First-principles data

Within LDA, N substituting for C (site 2 of 2) in 4H-SiC [P63mc] (1 in 16) (remark: doubtful: it includes the strain energy of another functional's geometry) is found to have a ΔE$_{sub}$ of -1.0 eV.